rev-vdW-DF2//r2SCAN+rVV10 predicts that the ligand transfer Cl* + Sn(acac)2 → acac* + SnCl(acac), which hands acac to a top Mg atom (originally bonded to 5 Cl) on (10-14)-oriented MgCl2 surface (1.56 nm² surface cell) (remark: not checked against measurements) has a lowest bound-state energy found, referenced to the separated reactants of -1.72 eV and a reaction energy from the most strongly bound state found to the separated products of 1.13 eV.
GGA-PBEsol gives the band of the C-C stretch of CH bonded to two C and Ru (mixed with the bend of CH bonded to two C and Ru; the higher in wavenumber of 2 such; 2 modes per cell) at the reacting site after the step O-H* + RuCp2 → O-Ru(C5H5)* + CpH on α-cristobalite SiO2(101) surface with 4.9 single silanol groups per nm² (cell area 1.6 nm²) (remark: such values missed their lab check in r2SCAN+rVV10; the product may have lower forms) a harmonic band position averaged over modes with intensities as weights of 1352 cm^-1.
r2SCAN ΔSCF on r2SCAN+rVV10 geometries gives a C atom (bonded to O and Ni, and to Cu of the surface; one of 3 alike) of intact adsorbed Ni(CO)4 on bare Cu(111) (coverage 1.14 per nm²) (remark: its lab check passed, but had no case like this) a C 1s core-level binding energy relative to EF (calibrated against one experimental peak) of 286.01 eV.
rev-vdW-DF2 gives the reaction Ru(tmm)(CO)* → Ru(tmm)* + CO* on Al/Ru-terminated RuAl(110) (tmm: trimethylenemethane) (remark: this method missed its lab check) a forward barrier Ea,fwd, referenced to the adsorbed reactant of 0.25 eV.